Simulation summary

When the (100) surface of SrMg4Ag2 (space group P42/mnm) (ending in half a plane of Sr over Mg) is calculated with DFT (r2SCAN), the surface relaxation Δz of the outer Sr atoms (relative to the slab center, outward positive) is -0.27 angstrom.
When a Ta interstitial (Ta_i) in Mg2TaN3 (space group C2/m) is calculated with DD-RSH-CAM (remark: further charges may be stable), the (+2/+1) level relative to the valence band maximum is 2.39 eV, the (+2/+1) level's depth below the conduction band minimum is 0.00 eV, the (+1/0) level relative to the valence band maximum is 2.39 eV and the (+1/0) level's depth below the conduction band minimum is 0.00 eV.
We ran DFT (r2SCAN) on dilute W-site Mg (Mg_W) in orthorhombic W2C (remark: with a chemical potential of 0.0 eV for the replaced atom) and found that its solution energy referenced to the solute's elemental chemical potential is 0.20 eV.
We ran DFT (r2SCAN) on a single silicon impurity atom in perovskite SrIrO3 (remark: it replaces Ir; with a chemical potential of 0.0 eV for the replaced atom) and found that its solution energy referenced to the solute's elemental chemical potential is -5.31 eV.
When xenotime-type ScAsO4 is calculated with DFT (r2SCAN), the formation energy per atom is -2.5 eV per atom.
When the (100) surface of Mg5ZrPd6 (space group Immm) (ending in Mg5ZrPd6 over Mg5ZrPd6) is calculated with DFT (r2SCAN), the surface relaxation Δz of the outer Pd atoms (relative to the slab center, outward positive) is -0.19 angstrom and the surface relaxation Δz of the outer Zr atoms (relative to the slab center, outward positive) is -0.07 angstrom.
We ran DFT (r2SCAN) on La3Co2Zn2(100) (space group C2/m) (half a layer of La termination above half a layer of Co and Co) and found that its work function is 2.9 eV.
We ran DFT (r2SCAN) on AgHg2BS4(010) (space group Pmn2_1) (S termination above Ag) and found that its isotropic part of the surface stress tensor (positive for tension) is 0.3 N/m.